First-principles data

transition-state theory on optB88-vdW//r2SCAN+rVV10 (no better than guessing on published processes) gives the initial uptake of bis(ethylbenzene)molybdenum after the inhibitor butanal (100 Pa; a full layer wherever it stays) on bare TiN(100) versus amorphous SiO2 with 4.1 OH per nm² (precursor at 10 Pa) (remark: r2SCAN+rVV10 missed its lab check on sticking probabilities; first steps on ideal surfaces, not a film's selectivity; one patch of a glass that a learned potential made; the limits are for a further step that takes 1 s or no time; the slab has a lower form; this approach missed its lab check on selectivity; uptake on SiO2 is rough; uptake on TiN(100) is rough) a lower limit of log10 of the uptake rate on TiN(100) over that on SiO2 (150 °C) of -51.1, a lower limit of log10 of the uptake rate on TiN(100) over that on SiO2 (250 °C) of -40.4, a lower limit of log10 of the uptake rate on TiN(100) over that on SiO2 (350 °C) of -33.9, a upper limit of log10 of the uptake rate on TiN(100) over that on SiO2 (150 °C) of -48.0, a upper limit of log10 of the uptake rate on TiN(100) over that on SiO2 (250 °C) of -36.1 and a upper limit of log10 of the uptake rate on TiN(100) over that on SiO2 (350 °C) of -28.1.